Calculated properties

Within MACE-MPA-0 (machine-learned potential), rhombohedral LaNd (R-3m) is found to have a volume of 36.2 Å³ per atom. cubic SiGeO4 (F-43m) was studied in r2SCAN meta-GGA (remark: doubtful), where its hole mass (harmonic mean over directions) equals 1.721 m_e. trigonal Cu5Mg3S7Se (P3m1) was studied in MACE-MPA-0 (machine-learned potential), where its volume equals 20.4 Å³ per atom. Within HSE06 hybrid DFT, CdI2-type HfS2 (+3% biaxial (0001) strain at constant perpendicular cell length) is found to have a computed smallest direct gap of 2.610 eV. Within GGA-PBE, hexagonal PbZnNb4C2 (P-6m2) is found to have a density of states within about 0.2 eV of the Fermi level of 0.498 states/eV per atom. Within PET-OMat-S (machine-learned potential), monoclinic Nb3Hf3C2N4 (C2/m) is found to have a shear modulus (Hill average) of 139.5 GPa, a Young's modulus (Hill average) of 355.1 GPa, a Poisson's ratio (Hill average) of 0.273, a longitudinal speed of sound in a polycrystal of 6.455 km/s, a transverse speed of sound in a polycrystal of 3.609 km/s and an elastic Debye temperature of 529.1 K. rhombohedral Nb4TaC5 (R-3m) was studied in PET-OMat-S (machine-learned potential), where its elastic constant C44 equals 192.8 GPa. Within SevenNet-0 (machine-learned potential), MgHg3Zn4S8 (Pm) (+1.5% uniaxial strain along [100]) is found to have an energy relative to the unstrained cell of 0.890 meV/atom and a uniaxial stress, positive in tension of 0.830 GPa. IrSe2 (P-3m1) (+2.4% biaxial strain in the (0001) plane) was studied in PBE+D3(BJ), where its lattice constant a equals 3.767 Å, its lattice constant c equals 4.882 Å, its density equals 9.694 g/cm³, its mean distance to the nearest neighbour equals 2.507 Å, its shortest distance from Ir to its first shell of neighbours equals 2.507 Å and its longest distance from Ir to its first shell of neighbours equals 2.507 Å. orthorhombic Sn2S3Se (Imm2) ((001) plane strained biaxially by +1.5%) was studied in PBE+D3(BJ), where its volume equals 24.7 Å³ per atom. Within HSE06@PBE, Ga3P2As (P3m1) is found to have a computed smallest direct gap of 2.108 eV. AlMn (Pm-3m) was studied in SevenNet-l3i5 (machine-learned potential), where its volume equals 12.8 Å³ per atom. Within GGA-PBEsol, a nanosheet of MnCdCl4 (uniaxially strained in-plane by +2%, normal to a shortest lattice vector) is found to have a lattice constant a of 3.692 Å, a lattice constant b of 6.596 Å, a mean distance to the nearest neighbour of 2.543 Å, a height between the outermost atoms of 2.816 Å, a shortest distance from Cd to its first shell of neighbours of 2.605 Å and a longest distance from Cd to its first shell of neighbours of 2.653 Å. Within GGA-PBE, orthorhombic Sn8CuAu (C222) (+0.5% uniaxial strain parallel to [010]) (remark: doubtful: the k-mesh, or the interpolation on it, may be too coarse) is found to have a lattice constant a of 6.636 Å, a lattice constant c of 6.524 Å, a density of 7.880 g/cm³, a mean distance to the nearest neighbour of 2.823 Å, a shortest distance from Sn to its first shell of neighbours of 2.805 Å and a longest distance from Sn to its first shell of neighbours of 3.131 Å. Within GGA-PBEsol, monoclinic Ti5NbC2N2 (C2) ((001) plane strained biaxially by +2%) is found to have a volume of 11.8 Å³ per atom. Within GGA-PBE, rhombohedral Al4NiCu3 (R3) is found to have an energy of formation of -0.29 eV per atom. cubic MnTiCa2O6 (Fm-3m) (at the lattice parameters of Sr2TiMnO6) was studied in r2SCAN meta-GGA, where its largest spin moment on one atom equals 2.731 μB. tetragonal ZrTiSr2S6 (P4/mmm) was studied in MACE-MPA-0 (machine-learned potential) (remark: without LO-TO splitting), where its top optical phonon equals 400 cm⁻¹. MgZn7O8 (R3m) (-1.5% biaxial strain in the (10-10) plane, other dimensions held) was studied in GGA-PBE, where its mean distance to the nearest neighbour equals 1.980 Å, its shortest distance from Mg to its first shell of neighbours equals 1.966 Å and its longest distance from Mg to its first shell of neighbours equals 1.970 Å. Within DFT-LDA, wurtzite CdSe (P63mc) is found to have a mean electron mass of 0.04 electron masses. In experiments on CdSe (P63mc), the electron mass is 0.13 m_e (at Γ). rhombohedral Zn7S4Se3 (R3m) was studied in PET-OMAD-S+D3(BJ) (machine-learned potential), where its energy of formation equals -0.75 eV per atom. Within PBE+D3(BJ), hexagonal InTe (P63/mmc) (-0.75% uniaxial strain parallel to [11-20]) is found to have a mean transverse strain of 0.184 %. monoclinic Ge4SSe3 (Pm) ((001) plane strained biaxially by -1%) was studied in DFT-LDA, where its mean electron mass equals 0.23 electron masses. Within PET-OMat-S (machine-learned potential), rhombohedral TaLaP2Cl2 (R-3m) is found to have a volume of 23.2 Å³ per atom.